Computed values

compound & space group & functional & computed smallest direct gap [eV] \\
\hline
PdTl2Br6 & Fm-3m & rMS-RPBEl & 1.129 \\
Ba2SiS4 & P2_1/m & MVS & 3.808 \\